Calculated properties

According to DFT-r2SCAN, cubic CdTe (cadmium telluride) (F$\bar{4}$3m, no. 216) (stretched along [211], otherwise unconstrained) has a shortest Cd-Te distance (among the unstrained crystal's neighbours, at the highest stress) of 2.82 Å and a longest Cd-Te distance (among the unstrained crystal's neighbours, at the highest stress) of 3.16 Å.